DFT results

Crystal  Symmetry  Functional  Result
HgMg2LiF8  Cmmm, #65  r²SCAN  closest Mg–F contact distance 1.97 angstrom; closest Li–F contact distance 1.99 angstrom; closest Hg–F contact distance 2.09 angstrom
MgRu2Sb  Fm-3m  r²SCAN  calculated energy gap including spin-orbit interaction 0.00 eV